Computed values

r²SCAN predicts that La6Rh3Pt (P2_1/m) has an electrons per atom (filled shells, La 5d) of 2.1, a band centre from the Fermi level (filled shells, La 5d) of -2.07 eV, an electrons per atom (filled shells, La 4f) of 0.2, a band centre from the Fermi level (filled shells, La 4f) of -2.23 eV, an electrons per atom (filled shells, Rh 4d) of 8.3 and a band centre from the Fermi level (filled shells, Rh 4d) of -2.68 eV.
r²SCAN gives La2AuZn3 (Fmmm) an electrons per atom (filled shells, La 5d) of 2.7, a band centre from the Fermi level (filled shells, La 5d) of -2.09 eV, an electrons per atom (filled shells, La 4f) of 0.2, a band centre from the Fermi level (filled shells, La 4f) of -1.45 eV, an electrons per atom (filled shells, Au 5d) of 9.6 and a band centre from the Fermi level (filled shells, Au 5d) of -4.91 eV.